DFT results

According to r2SCAN+D3(BJ), HfTiTe₄ (P-3m1, #164) has a lattice parameter along the a axis of 3.880 Å and a lattice parameter c of 26.36 Å. At the r2SCAN level, Pb substituting for Sb in half-Heusler ZrRuSb (1 in 8) shows a lattice parameter along the a axis of 6.329 Å, a ⟨d_NN⟩ (dopant site, 4-fold coordination) of 2.790 Å and a change in cell volume per atom of 0.704 %. At the PBEsol level, NpP (Fm-3m) shows a lattice parameter along the a axis of 5.521 Å. Experiment gives NpP (Fm-3m) a = 5.615 Å (NaCl type). At the r2SCAN level, Pd₃AgZn (C2/m, #12) shows a lattice parameter along the a axis of 14.79 Å, a lattice constant b of 2.878 Å and a lattice parameter c of 7.278 Å. At the PBEsol level, Gd₃FeAlS₇ (P6₃, #173) shows a lattice parameter along the a axis of 9.379 Å and a lattice parameter c of 6.146 Å. According to r2SCAN, Ti8C5O3 (R-3m) has a lattice parameter along the a axis of 6.073 Å and a lattice parameter c of 15.02 Å. At the r2SCAN level, TiTaWMo (F-43m, #216) shows a lattice parameter along the a axis of 6.386 Å. At the r2SCAN+D3(BJ) level, As substituting for Se (site 1 of 5) in Nb₂Mo₂S₃Se₅ (Cm, #8) (1 in 15) shows a lattice parameter along the a axis of 15.80 Å, a lattice constant b of 3.338 Å, a lattice parameter c of 11.55 Å, a ⟨d_NN⟩ (dopant site, 3-fold coordination) of 2.550 Å and a change in cell volume per atom of -0.423 %. According to HSE06, LuHOSe (P21/m) has a lattice parameter along the a axis of 5.616 Å, a lattice constant b of 3.937 Å, a lattice parameter c of 6.377 Å, a density of 6.999 g/cm³, a mean nearest-neighbour (NN) spacing of 1.752 Å and a conventional-cell β of 114.2 deg. According to r2SCAN, B substituting for C (site 2 of 4) in Nb2W5C7 (P-6m2) (14.3% B) has a lattice parameter along the a axis of 2.949 Å, a lattice parameter c of 20.20 Å, a ⟨d_NN⟩ (dopant site, 6-fold coordination) of 2.289 Å and a change in cell volume per atom of 1.400 %. According to PBEsol, Al₆PAs₅ (Cm, #8) has a lattice parameter along the a axis of 6.913 Å, a lattice constant b of 11.97 Å and a lattice parameter c of 6.913 Å. According to r2SCAN, LaGaAl₃ (I4mm, #107) has a lattice parameter along the a axis of 4.319 Å and a lattice parameter c of 11.10 Å. According to r2SCAN, PdCo₇Si₂Ge₂ (Pm, #6) has a lattice parameter along the a axis of 5.063 Å, a lattice constant b of 3.789 Å and a lattice parameter c of 7.136 Å. At the PBEsol level, Ni substituting for Rh in LaMnRhGe₂ (I-4m2, #119) (1 in 6) shows a lattice parameter along the a axis of 4.099 Å, a lattice parameter c of 10.64 Å, a ⟨d_NN⟩ (dopant site, 4-fold coordination) of 2.372 Å and a change in cell volume per atom of -0.450 %. At the r2SCAN level, InGa₂Al₃P₆ (P3m1, #156) shows a lattice parameter along the a axis of 3.905 Å and a lattice parameter c of 19.33 Å. According to r2SCAN, BaCdOPo (P6₃mc, #186) has a lattice parameter along the a axis of 4.505 Å and a lattice parameter c of 13.50 Å. At the r2SCAN level, Si substituting for Zn in Cu2ZnSnS4 (I-4) (1 in 4) shows a lattice parameter along the a axis of 5.447 Å, a lattice parameter c of 10.83 Å, a ⟨d_NN⟩ (dopant site, 4-fold coordination) of 2.175 Å and a change in cell volume per atom of 1.307 %. At the r2SCAN level, Pt substituting for Pd in ScPdAg (I4mm, #107) (1 in 9) shows a lattice parameter along the a axis of 3.448 Å, a lattice parameter c of 8.916 Å, a ⟨d_NN⟩ (dopant site, 14-fold coordination) of 3.041 Å and a change in cell volume per atom of 0.057 %. According to PBEsol, Sn substituting for Ga (site 2 of 2) in AgAuGa2Se4 (I-4) (25% Sn) has a lattice parameter along the a axis of 5.919 Å, a lattice parameter c of 11.55 Å, a ⟨d_NN⟩ (dopant site, 4-fold coordination) of 2.694 Å and a change in cell volume per atom of 4.457 %. According to r2SCAN, As substituting for Al (site 2 of 2) in D022 TaAl₃ (1 in 27) has a lattice parameter along the a axis of 3.844 Å, a lattice parameter c of 8.483 Å, a ⟨d_NN⟩ (dopant site, 12-fold coordination) of 2.839 Å and a change in cell volume per atom of 0.172 %. At the r2SCAN+D3(BJ) level, P substituting for S (site 5 of 7) in W₃Mo₂S₇Se₃ (Cm, #8) (1 in 14) shows a lattice parameter along the a axis of 23.96 Å, a lattice constant b of 3.224 Å, a lattice parameter c of 7.210 Å, a ⟨d_NN⟩ (dopant site, 3-fold coordination) of 2.423 Å and a change in cell volume per atom of -0.976 %. According to r2SCAN, Ga substituting for Al in Ca₂PdAl₃ (R-3m, #166) (1 in 12) has a lattice parameter along the a axis of 5.542 Å, a lattice parameter c of 13.54 Å, a ⟨d_NN⟩ (dopant site, 6-fold coordination) of 2.793 Å and a change in cell volume per atom of -0.326 %. At the r2SCAN level, zincblende BP shows a lattice parameter along the a axis of 4.532 Å. In the lab, it shows a = 4.538 Å (zincblende, 298 K). At the r2SCAN level, PbSn3Se4 (Cmmm) shows a lattice parameter along the a axis of 8.569 Å, a lattice constant b of 12.11 Å and a lattice parameter c of 4.283 Å. At the r2SCAN level, As substituting for S in CsAcS2 (R-3m) (1 in 14) shows a lattice parameter along the a axis of 4.507 Å, a lattice parameter c of 24.34 Å, a ⟨d_NN⟩ (dopant site, 3-fold coordination) of 3.176 Å and a change in cell volume per atom of 1.122 %. According to r2SCAN, As substituting for Te in HgTe (F-43m) (1 in 16) has a lattice parameter along the a axis of 6.535 Å, a ⟨d_NN⟩ (dopant site, 4-fold coordination) of 2.576 Å and a change in cell volume per atom of -1.715 %. According to r2SCAN, Nb substituting for Cd in zinc-blende CdTe (F-43m) (12.5% Nb) has a lattice parameter along the a axis of 6.561 Å, a ⟨d_NN⟩ (dopant site, 4-fold coordination) of 2.782 Å and a change in cell volume per atom of 0.157 %. At the r2SCAN level, MnFe₂Co (Pmm2, #25) shows a lattice parameter along the a axis of 2.886 Å, a lattice constant b of 4.085 Å, a lattice parameter c of 8.251 Å, a density of 7.700 g/cm³, a mean nearest-neighbour (NN) spacing of 2.444 Å and a smallest interatomic separation of 2.384 Å. According to r2SCAN+D3(BJ), vanadium substituting for Hf in HfSnSe₂Te₂ (P-3m1, #164) (1 in 4) has a lattice parameter along the a axis of 3.852 Å, a lattice parameter c of 13.02 Å, a ⟨d_NN⟩ (dopant site, 6-fold coordination) of 2.785 Å and a change in cell volume per atom of -1.766 %. At the PBEsol level, a (010)-cut slab of PbS₂ (about 10 Å thick) shows a lattice parameter along the a axis of 4.366 Å, a lattice constant b of 5.380 Å, a mean nearest-neighbour (NN) spacing of 2.323 Å and a height difference Δz between the highest and lowest atoms of 7.385 Å. At the r2SCAN level, Pd2InSb (P-6m2) shows a lattice parameter along the a axis of 4.104 Å and a lattice parameter c of 5.545 Å. According to PBEsol, In₃GaP₄ (I2₁2₁2₁, #24) has a lattice parameter along the a axis of 5.762 Å, a lattice constant b of 5.776 Å and a lattice parameter c of 23.03 Å.